Computed values

We ran GGA-PBEsol on Hf2VSi2Ge (Cmmm) and found that its lattice constant a is 3.766 Å, its lattice constant b is 4.540 Å, its lattice constant c is 11.12 Å, its density is 9.373 g/cm³, its mean distance to the nearest neighbour is 2.595 Å and its mean distance from Hf to its 12 nearest neighbours is 2.898 Å.
When a Si dopant on a P site in Ag5PO4Se (P4/nmm) (1 in 4) is calculated with r²SCAN, the lattice constant a is 6.881 Å, the lattice constant c is 7.246 Å, the mean distance from the doped site to its 4 nearest neighbours is 1.640 Å and the change in volume per atom is -0.320 %.
When a Zn dopant on a Sc site (site 1 of 3) in InSc3O6 (Cm) (11.1% Zn) is calculated with r²SCAN, the lattice constant a is 11.84 Å, the lattice constant b is 3.199 Å, the lattice constant c is 6.843 Å, the mean distance from the doped site to its 6 nearest neighbours is 2.185 Å and the change in volume per atom is -0.258 %.
We ran GGA-PBEsol on a Ta dopant on a Ti site in Ti4Co7Ge6 (Im-3m) (1 in 8) and found that its lattice constant a is 7.570 Å, its mean distance from the doped site to its 12 nearest neighbours is 2.708 Å and its change in volume per atom is 0.411 %.
We ran r²SCAN on a Lu dopant on a Sr site in Sr2IrNiO6 (I4/m) (1 in 8) and found that its lattice constant a is 5.480 Å, its lattice constant c is 7.949 Å, its mean distance from the doped site to its 12 nearest neighbours is 2.653 Å and its change in volume per atom is -1.085 %.
When Ca substituting for Ba in scheelite-type BaWO4 (I41/a) (1 in 8) is calculated with r²SCAN, the lattice constant a is 5.606 Å, the lattice constant c is 12.49 Å, the mean distance from the doped site to its 8 nearest neighbours is 2.594 Å and the change in volume per atom is -2.870 %.
When a Bi dopant on a Sb site (site 6 of 8) in ordered In0.75Al0.25Sb (Cm) (1 in 16) is calculated with r²SCAN, the lattice constant a is 29.96 Å, the lattice constant b is 4.574 Å, the lattice constant c is 7.929 Å, the mean distance from the doped site to its 4 nearest neighbours is 2.855 Å and the change in volume per atom is 0.547 %.
We ran r²SCAN on an In dopant on a Mn site (next to 4 Br and 2 S) in MnBiS2Br (C2/m) (1 in 6) (remark: not the ground state) and found that its lattice constant a is 12.72 Å, its lattice constant b is 3.969 Å, its lattice constant c is 9.651 Å, its mean distance from the doped site to its 6 nearest neighbours is 2.811 Å and its change in volume per atom is 2.068 %.
We ran r²SCAN on Hf3ZrO (Pm-3m) and found that its lattice constant a is 4.507 Å.
When a Pb dopant on a Sn site (site 1 of 2) in HfZrSn2Se8 (P3m1) (1 in 6) is calculated with r2SCAN+D3(BJ), the lattice constant a is 3.807 Å, the lattice constant c is 24.84 Å, the mean distance from the doped site to its 6 nearest neighbours is 2.788 Å and the change in volume per atom is 0.509 %.
When a Co dopant on a Fe site (8-fold site) in Fe3Ni (P2/m) (8.33% Co) is calculated with r²SCAN, the lattice constant a is 2.461 Å, the lattice constant b is 4.014 Å, the lattice constant c is 4.717 Å, the mean distance from the doped site to its 8 nearest neighbours is 2.451 Å and the change in volume per atom is -0.309 %.
We ran r²SCAN on a Cl dopant on an O site in La3YO6 (P-6m2) (1 in 18) and found that its lattice constant a is 6.323 Å, its lattice constant c is 6.455 Å, its mean distance from the doped site to its 4 nearest neighbours is 2.899 Å and its change in volume per atom is 1.091 %.
We ran r²SCAN on MgAu8Ga2 (P-1) and found that its lattice constant a is 4.008 Å, its lattice constant b is 6.633 Å and its lattice constant c is 7.881 Å.
We ran GGA-PBEsol on an Au dopant on a Ni site (site 2 of 4) in MnFe6Ni7 (P4/mmm) (14.3% Au) and found that its lattice constant a is 2.528 Å, its lattice constant c is 24.93 Å, its mean distance from the doped site to its 12 nearest neighbours is 2.689 Å and its change in volume per atom is 6.489 %.
We ran r²SCAN on a Cu dopant on an Au site in HfAuIn (Cmcm) (1 in 10) and found that its lattice constant a is 3.416 Å, its lattice constant b is 22.07 Å, its lattice constant c is 3.396 Å, its mean distance from the doped site to its 8 nearest neighbours is 2.877 Å and its change in volume per atom is -0.923 %.
When NiTaO4 (I41md) is calculated with GGA-PBEsol, the lattice constant a is 6.561 Å and the lattice constant c is 5.833 Å.